DFT (PBEsol) predicts that D03 Fe₃Ga has a formation energy of -0.1 eV/atom.

MACE-MPA-0 (machine-learned potential) gives an isolated sheet of As₅P (biaxial in-plane strain ε = +1.5%) (remark: without LO-TO splitting) a highest zone-center phonon frequency of 289 cm-1.